Calculated properties

## gas-phase dissociative electron attachment e⁻ + Sn(SiMe3)Cl3 → SnCl3 + SiMe3⁻
ωB97M-V//ωB97X-D3(BJ) results
remark: not checked against measurements
thermochemical threshold energy at 0 K: 2.26 eV

## EtOH adsorbed on bare Si(100), with buckled dimers (p(2×2)), molecular adsorption, coverage 0.85 nm⁻²
RPA+rSE@PBEsol//r2SCAN+rVV10 results
remark: the same calculation in CCSD(T)-corrected RPA+rSE missed its lab check
adsorption energy (negative if bound): -1.23 eV

## a-HfO$_2$ (6.7 OH/nm²), reaction [C4H9S]* + HfCp2Cl2 → Cl* + [C4H9S]Hf(C5H5)2Cl (HfCp2Cl2 = dichlorobis(cyclopentadienyl)hafnium) at a full inhibitor layer of butanethiol (bound by BuSH + OH* → C4H9S* + H2O; 3.3 per nm²), in-plane cell area 1.19 nm²
HSE06-D3(BJ)//r2SCAN+rVV10 results
remark: not checked against measurements; one patch of a glass that a learned potential made
reaction energy (from the separated reactants to the adsorbed products): -0.49 eV

## the gas-phase reaction MoF4 + NH3 → MoF3(NH2) + HF
r2SCAN-D4//PBE0-D3(BJ) results
remark: not checked against measurements; the saddle lies below the separated products; the barrier from the reactants' complex may be much higher
activation enthalpy at 298 K (one step, from separated reactants): 16.8 kJ/mol